DFT results

crystal, system, functional, remark, result
"gallium zinc oxide (amorphous, 1 Ga per 5 Zn)", "O atom (of a hydroxyl; neighbours Zn at 2.01 Å (which has 4 O), Zn at 2.04 Å (4 O), Zn at 2.11 Å (4 O); H at 0.992 Å; 0.99 Å from the defect) at interstitial H (charge -1; as a hydroxyl; nearest metals Zn at 2.4 Å, Ga at 2.4 Å, Zn at 2.5 Å, Zn at 2.7 Å and Zn at 2.7 Å)", DFT (r2SCAN), "such values missed their lab check; a learned potential made the glass; metals trap two of the electrons, and in HSE06 such forms are almost never as stable as charge +1; includes a lasting rearrangement of the glass; the sign means little, as η is near 1", ¹⁷O NMR quadrupolar coupling parameter C_Q 3.69 MHz; EFG tensor asymmetry 0.82
"indium zinc oxide (amorphous, 1 In per 5 Zn)", "O atom (bonded to 4 Zn; 3.44 Å from the defect) at interstitial H (charge -1; as a hydroxyl; nearest metals Zn at 2.5 Å, Zn at 2.5 Å, Zn at 2.6 Å, Zn at 2.7 Å and In at 2.9 Å)", DFT (r2SCAN), "such values missed their lab check; a learned potential made the glass; it may ionize in a larger cell; metals trap two of the electrons, and in HSE06 such forms are almost never as stable as charge +1; includes a lasting rearrangement of the glass; the sign means little, as η is near 1", ¹⁷O NMR quadrupolar coupling parameter C_Q 2.03 MHz; EFG tensor asymmetry 1
amorphous InGaZnO_x (In/Ga/Zn molar ratio 1/3/6), "O atom (bonded to 1 In and 3 Zn; 2.70 Å from the defect) at an O vacancy (charge 0; the missing O was bonded to 3 In and 1 Zn; nearest metals In at 2.0 Å, Zn at 2.4 Å, In at 2.5 Å, In at 2.5 Å and In at 3.0 Å)", HSE06 on r2SCAN geometries, such values missed their lab check; a learned potential made the glass; it may ionize in a larger cell, ¹⁷O NMR quadrupolar coupling parameter C_Q -2.43 MHz
"indium gallium oxide (amorphous, 1 In per 1 Ga)", "O atom (bonded to 1 In and 2 Ga; 3.73 Å from the defect) at an O vacancy (charge 0; the missing O was bonded to 1 In and 2 Ga; nearest metals In at 1.5 Å, Ga at 1.8 Å, Ga at 2.5 Å, Ga at 3.0 Å and Ga at 3.6 Å)", LAK on r2SCAN geometries, such values missed their lab check; a learned potential made the glass, ¹⁷O NMR quadrupolar coupling parameter C_Q 4.22 MHz
"gallium zinc oxide (amorphous, 2 Ga per 1 Zn)", "O atom (bonded to 1 Ga and 3 Zn; 3.16 Å from the defect) at an O vacancy holding two H (charge 0; as two H on metals; the missing O was bonded to 2 Ga and 1 Zn; nearest metals Ga at 2.0 Å, Zn at 2.0 Å, Ga at 2.3 Å, Ga at 3.2 Å and Ga at 3.2 Å)", LAK on r2SCAN geometries, such values missed their lab check; a learned potential made the glass, ¹⁷O NMR quadrupolar coupling parameter C_Q 2.51 MHz
amorphous InGaZnO_x (In/Ga/Zn molar ratio 1/4/1), "O atom (bonded to 1 In and 2 Ga; to 2 In and 2 Ga without the defect; 3.24 Å from the defect) at interstitial H (charge +1; as a hydroxyl; nearest metals Ga at 2.3 Å, In at 2.8 Å, Ga at 3.0 Å, Zn at 3.1 Å and Ga at 3.2 Å)", LAK on r2SCAN geometries, such values missed their lab check; a learned potential made the glass; includes a lasting rearrangement of the glass, ¹⁷O NMR quadrupolar coupling parameter C_Q 4.47 MHz
melt-quenched amorphous InGaZnO4 (quench rate 3 K/ps), "O atom (bonded to 2 In and 1 Ga; to 3 In and 1 Ga without the defect; 3.73 Å from the defect) at interstitial H (charge -1; as a hydroxyl; nearest metals Zn at 2.5 Å, In at 2.5 Å, Zn at 2.5 Å, In at 2.6 Å and Zn at 2.6 Å)", HSE06 on r2SCAN geometries, "such values missed their lab check; a learned potential made the glass; it may ionize in a larger cell; metals trap two of the electrons, and in HSE06 such forms are almost never as stable as charge +1; includes a lasting rearrangement of the glass", ¹⁷O NMR quadrupolar coupling parameter C_Q 4.09 MHz
amorphous In-Ga-Zn oxide (In:Ga:Zn = 1:3:2), "O atom (bonded to 1 Ga and 3 Zn; 2.32 Å from the defect) at interstitial H (charge -1; as H on metal; nearest metals Ga at 1.6 Å, Zn at 2.3 Å, Zn at 2.4 Å, Ga at 2.7 Å and Zn at 3.1 Å)", LAK on r2SCAN geometries, such values missed their lab check; a learned potential made the glass; usually not the lowest form at this charge, ¹⁷O NMR quadrupolar coupling parameter C_Q 2.78 MHz
"gallium zinc oxide (amorphous, 5 Ga per 1 Zn)", "O atom (bonded to 3 Ga; 3.92 Å from the defect) at an O vacancy (charge +2; the missing O was bonded to 3 Ga; nearest metals Ga at 1.6 Å, Ga at 2.2 Å, Ga at 2.6 Å, Ga at 3.3 Å and Ga at 3.4 Å)", LAK on r2SCAN geometries, such values missed their lab check; a learned potential made the glass; includes a lasting rearrangement of the glass, ¹⁷O NMR quadrupolar coupling parameter C_Q 4.35 MHz
amorphous Ga-Zn oxide (Ga:Zn = 1:2), "O atom (bonded to 1 Ga and 2 Zn; 3.69 Å from the defect) at an O vacancy (charge +2; the missing O was bonded to 1 Ga and 2 Zn; nearest metals Zn at 1.7 Å, Ga at 2.6 Å, Zn at 3.1 Å, Zn at 3.2 Å and Ga at 3.3 Å)", DFT (r2SCAN), such values missed their lab check; a learned potential made the glass, ¹⁷O NMR quadrupolar coupling parameter C_Q 4.77 MHz; EFG tensor asymmetry 0.65
amorphous InGaZnO_x (In/Ga/Zn molar ratio 3/1/1), "O atom (bonded to 3 In; 3.19 Å from the defect) at interstitial H (charge -1; as H on metal; nearest metals Zn at 1.6 Å, In at 1.9 Å, In at 3.0 Å, In at 3.4 Å and In at 3.5 Å)", LAK on r2SCAN geometries, such values missed their lab check; a learned potential made the glass; usually not the lowest form at this charge, ¹⁷O NMR quadrupolar coupling parameter C_Q 3.47 MHz
amorphous In-Ga-Zn oxide (In:Ga:Zn = 2:1:3), "O atom (bonded to 1 In, 1 Ga and 2 Zn; 2.76 Å from the defect) at an O vacancy (charge 0; the missing O was bonded to 2 In and 1 Zn; nearest metals Zn at 1.3 Å, In at 2.1 Å, In at 2.2 Å, Ga at 2.9 Å and Ga at 3.0 Å)", LAK on r2SCAN geometries, "such values missed their lab check; a learned potential made the glass; the sign means little, as η is near 1", ¹⁷O NMR quadrupolar coupling parameter C_Q 4.07 MHz
amorphous In-Ga oxide (In:Ga = 1:5), "O atom (bonded to 1 In and 2 Ga; 3.86 Å from the defect) at interstitial H (charge -1; as H on metal; nearest metals Ga at 1.5 Å, Ga at 2.7 Å, Ga at 2.9 Å, In at 3.2 Å and Ga at 3.3 Å)", DFT (r2SCAN), such values missed their lab check; a learned potential made the glass; usually not the lowest form at this charge; includes a lasting rearrangement of the glass, ¹⁷O NMR quadrupolar coupling parameter C_Q 3.92 MHz; EFG tensor asymmetry 0.27
amorphous InGaZnO_x (In/Ga/Zn molar ratio 3/2/1), "O atom (bonded to 2 In, 1 Ga and 1 Zn; 2.83 Å from the defect) at interstitial H (charge -1; as a hydroxyl; nearest metals In at 2.6 Å, Zn at 2.6 Å, In at 2.7 Å, Ga at 2.8 Å and Ga at 3.0 Å)", HSE06 on r2SCAN geometries, "such values missed their lab check; a learned potential made the glass; it may ionize in a larger cell; metals trap two of the electrons, and in HSE06 such forms are almost never as stable as charge +1", ¹⁷O NMR quadrupolar coupling parameter C_Q -2.31 MHz
"indium zinc oxide (amorphous, 1 In per 2 Zn)", "O atom (bonded to 1 In and 3 Zn; 3.62 Å from the defect) at interstitial H (charge +1; as a hydroxyl; nearest metals Zn at 2.5 Å, Zn at 2.6 Å, Zn at 2.6 Å, Zn at 2.7 Å and Zn at 2.9 Å)", HSE06 on r2SCAN geometries, such values missed their lab check; a learned potential made the glass, ¹⁷O NMR quadrupolar coupling parameter C_Q -2.12 MHz
amorphous In-Ga oxide (In:Ga = 1:2), "O atom (bonded to 2 In and 1 Ga; 2.87 Å from the defect) at an O vacancy with two H 3.5 and 4.1 Å away (charge 0; as two H on metals; the missing O was bonded to 1 In and 2 Ga; the metals nearest to the vacant site are Ga at 2.0 Å, In at 2.0 Å, Ga at 2.3 Å, In at 3.0 Å and In at 3.5 Å)", HSE06 on r2SCAN geometries, such values missed their lab check; a learned potential made the glass, ¹⁷O NMR quadrupolar coupling parameter C_Q 5.56 MHz
"indium gallium oxide (amorphous, 3 In per 1 Ga)", "O atom (bonded to 3 In at 2.01 to 2.11 Å), defect-free quenched configuration #7", r2SCAN with semicore states, such values missed their lab check; a learned potential made the glass, ¹⁷O NMR quadrupolar coupling parameter C_Q 5.65 MHz
"indium zinc oxide (amorphous, 2 In per 1 Zn)", "O atom (bonded to 2 In and 1 Zn; 3.84 Å from the defect) at interstitial H (charge +1; as a hydroxyl; nearest metals In at 2.6 Å, In at 2.7 Å, In at 3.0 Å, In at 3.1 Å and In at 3.1 Å)", LAK on r2SCAN geometries, such values missed their lab check; a learned potential made the glass; includes a lasting rearrangement of the glass, ¹⁷O NMR quadrupolar coupling parameter C_Q -2.29 MHz
amorphous In-Zn oxide (In:Zn = 5:1), "O atom (bonded to 4 In at 2.20 to 2.25 Å), defect-free, quenched sample 3", r2SCAN with semicore states, such values missed their lab check; a learned potential made the glass, ¹⁷O NMR quadrupolar coupling parameter C_Q -2.44 MHz
"gallium zinc oxide (amorphous, 1 Ga per 1 Zn)", "O atom (bonded to 2 Ga and 1 Zn; 2.80 Å from the defect) at an O vacancy (charge +2; the missing O was bonded to 2 Ga and 1 Zn; nearest metals Ga at 2.0 Å, Ga at 2.1 Å, Zn at 2.5 Å, Ga at 3.3 Å and Ga at 3.4 Å)", DFT (r2SCAN), such values missed their lab check; a learned potential made the glass, ¹⁷O NMR quadrupolar coupling parameter C_Q 4.39 MHz; EFG tensor asymmetry 0.31
amorphous InGaZnO_x (In/Ga/Zn molar ratio 2/3/1), "O atom (bonded to 2 In and 2 Ga at 1.83 to 2.30 Å), defect-free quenched configuration #6", r2SCAN with semicore states, "such values missed their lab check; a learned potential made the glass; the sign means little, as η is near 1", ¹⁷O NMR quadrupolar coupling parameter C_Q -3.53 MHz
amorphous In-Zn oxide (In:Zn = 1:1), "O atom (bonded to 3 In and 1 Zn; 3.03 Å from the defect) at an O vacancy (charge +2; the missing O was bonded to 2 In and 2 Zn; nearest metals Zn at 2.1 Å, In at 2.3 Å, Zn at 2.5 Å, In at 3.0 Å and In at 3.6 Å)", LAK on r2SCAN geometries, such values missed their lab check; a learned potential made the glass; includes a lasting rearrangement of the glass, ¹⁷O NMR quadrupolar coupling parameter C_Q 1.90 MHz
amorphous InGaZnO_x (In/Ga/Zn molar ratio 2/1/1), "O atom (bonded to 1 In and 3 Zn; 3.09 Å from the defect) at an O vacancy (charge +2; the missing O was bonded to 2 In, 1 Ga and 1 Zn; nearest metals In at 2.1 Å, Ga at 2.4 Å, In at 2.7 Å, Zn at 2.7 Å and In at 3.5 Å)", DFT (r2SCAN), "such values missed their lab check; a learned potential made the glass; the sign means little, as η is near 1", ¹⁷O NMR quadrupolar coupling parameter C_Q 3.89 MHz; EFG tensor asymmetry 0.96
amorphous Ga2O3, "O atom (bonded to 3 Ga; 2.98 Å from the defect) at interstitial H (charge -1; as a hydroxyl; nearest metals Ga at 2.4 Å, Ga at 2.6 Å, Ga at 2.8 Å, Ga at 2.8 Å and Ga at 2.9 Å)", DFT (r2SCAN), such values missed their lab check; a learned potential made the glass; metals trap two of the electrons, ¹⁷O NMR quadrupolar coupling parameter C_Q 6.30 MHz; EFG tensor asymmetry 0.70